DFT results

monoclinic BrFGe (space group C2/m) by rev-vdW-DF2 => theoretical band gap 2.62 eV
rhombohedral ordered ScIn0.5Ga0.5O3 (space group R3), R3 atomic arrangement with 67% mixed pairs by TPSS (remark: doubtful: it includes the strain energy of another functional's geometry) => formation energy -2.60 eV per atom
orthorhombic AsGa6P4Sb (space group C222) by r²SCAN => density 4.659 g/cm³, mean distance to the nearest neighbour 2.403 Å, lattice constant a 5.600 Å, lattice constant b 16.80 Å, lattice constant c 5.599 Å, mean distance from the Ga site to its 4 nearest neighbours 2.427 Å
rhombohedral AuBa2N (space group R3m) by B1WC => theoretical smallest direct gap 1.568 eV, energy relative to the R-3m structure -0.36 meV/atom
tetragonal In8N7Sb (space group P-4m2) by PET-OMAD-S (machine-learned potential) => formation energy 0.14 eV per atom
L21 AlCo2Zr by MS0 => density of states within about 0.4 eV of the Fermi level 0.428 states/eV per atom, spin polarisation near the Fermi level 50.41 %, largest spin moment on one atom 0.823 μB
GdTe2 (space group P4/nmm), +2% uniaxial strain along [001] by WC => magnetic moment 2.30 μB per atom
monoclinic Ca2O8SnTi2 (space group C2/m), uniaxial [001] strain of -1.5% by r²SCAN (remark: doubtful) => electron effective mass 2.31 electron masses
cubic CsN2V (space group Fd-3m), uniaxial [110] strain of +1% by r²SCAN => volume 18.1 Å³ per atom
hexagonal AgSnZr (space group P-62m), fixed ZrAgAl cell by r²SCAN => density of states within about 0.2 eV of the Fermi level 0.697 states/eV per atom, shear modulus (Hill average) 38.33 GPa, Young's modulus (Hill average) 107.5 GPa, elastic constant C11 236.0 GPa, elastic constant C12 181.9 GPa, elastic constant C13 161.6 GPa
rhombohedral ordered K0.5Li1.5S (space group R-3m) by vdW-DF-C09 => lowest optical phonon at the zone centre (negative if imaginary) 67.19 cm⁻¹
monoclinic Cl4H2Sn2 (space group P2_1/c), biaxially strained by +1% in the (001) plane by r2SCAN+rVV10 => lattice constant a 7.609 Å, lattice constant b 6.243 Å, lattice constant c 8.720 Å, density 3.194 g/cm³, mean distance to the nearest neighbour 2.023 Å, shortest distance from Cl to its first shell of neighbours 2.334 Å
orthorhombic NiOZr3 (space group Cmcm), uniaxial [100] strain of +0.5% by GGA-PBEsol => density of states within about 0.2 eV of the Fermi level 0.676 states/eV per atom, energy relative to the unstrained cell 0.276 meV/atom, uniaxial stress, positive in tension 1.109 GPa
tetragonal Ge4HgIr8Li3 (space group I4/mmm) by GGA-PBEsol => elastic constant C44 60.77 GPa, Poisson's ratio (Hill average) 0.328, longitudinal speed of sound in a polycrystal 4.184 km/s, transverse speed of sound in a polycrystal 2.117 km/s, elastic Debye temperature 295.1 K
NbAg5 (space group P4/mmm), on the lattice of ZrAg5 by TM => reflectance at 589 nm 65.45 %, refractive index at 589 nm 1.779, extinction coefficient at 589 nm 3.587, refractive index at 193 nm 1.191, extinction coefficient at 193 nm 1.550
VMo2S4 (space group C2/m) by PBEsol+DMFT => largest lasting moment of a d shell in the paramagnet 2.565 μB, largest instantaneous moment of a d shell 2.840 μB